First-principles data

At the RPBE//rev-vdW-DF2 level, CH2NH* → CHNH* + H* on Rh(111) (remark: not checked against measurements) shows a reaction energy for separately adsorbed reactants and products of -0.16 eV.
At the transition-state theory on optB88-vdW//r2SCAN+rVV10 level, the reaction [C2H3O2]* + Ru(tmm)(CO)3 → [C2H3O2]Ru(tmm)(CO)2* + CO (Ru(tmm)(CO)3 = tricarbonyl(trimethylenemethane)ruthenium) at a full inhibitor layer of acetic acid (bound by AcOH + OH* → C2H3O2* + H2O; 5.7 per nm²) on model of the native oxide film on cobalt, wurtzite CoO(0001) with bridging OH at a surface density of 5.7 nm⁻² (1.40 nm² supercell, gas pressure 10 Pa) (remark: not checked against measurements; an unconfirmed saddle; this method nearly closes the oxide's gap; with estimated vibrations) shows an Arrhenius E_a of the reaction from the adsorbed state at 250 °C of 2.04 eV, a log10[k(250 °C)/s⁻¹] for the adsorbed precursor state reacting of -6.6, a decadic logarithm of the reverse reaction rate constant, k in s⁻¹, at 250 °C of 8.4 and a log10 γ (γ = reaction probability per collision) at 250 °C of -19.8.